DFT results

compound  case  functional  remark  ferroelectric modulation of the electron barrier height (polarisation away from minus towards the electrode) [eV]
wurtzite-phase AlN(0001) film with top and bottom TiN(110) electrodes shorted together  8 cation planes thick, rock-salt TiN strained to fit the film, abrupt single-domain model  LDA on r²SCAN+rVV10 geometries  the same calculation in r2SCAN+rVV10 missed its lab check; the electrode is strained by up to 6.0%; includes any change in the interface's bonding  1.40
short-circuited NbN(111)/Ga0.67Sc0.33N(0001)/NbN(111) capacitor with a wurtzite film and N-terminated electrodes  8 cation planes thick, ordered alloy with zigzag chains of the rarer cation, rock-salt NbN strained to fit the film, abrupt single-domain model  PBEsol with a finer k-mesh on r²SCAN+rVV10 geometries  the same calculation in r2SCAN+rVV10 missed its lab check; the electrode is strained by up to 6.2%; an electrode reconstructed; includes any change in the interface's bonding  0.52
short-circuited RuAl(001)/Al0.67Sc0.33N(0001)/RuAl(001) capacitor with a wurtzite film and Ru-terminated electrodes  8 cation planes thick, ordered alloy with zigzag chains of the rarer cation, CsCl-type RuAl strained to fit the film, abrupt single-domain model  TASK on r²SCAN+rVV10 geometries  the same calculation in r2SCAN+rVV10 missed its lab check; the electrode is strained by up to 5.5%; includes any change in the interface's bonding  0.67
a shorted capacitor of polar (Pca21) HfO2 (001) between W(110) electrodes  8 cation planes thick, bcc W strained to fit the film, abrupt single-domain model, polarization counted from cubic fluorite  RPBE on r²SCAN+rVV10 geometries  the same calculation in r2SCAN+rVV10 missed its lab check; includes any change in the interface's bonding  -0.26